## 1L-SnO in contact with NiSi2(111)
r2SCAN+rVV10 results
unrelaxed work of adhesion: 0.699 J m-2
interlayer distance: 2.374 Å
WF of the contact: 4.652 eV
vacuum level shift on adding the 2D layer: -0.823 eV